First-principles data

When Fe<sub>3</sub>CoPtNi in P4mm, no. 99 is calculated with r2SCAN, the average volume per atom is 12.3 Å^3/atom.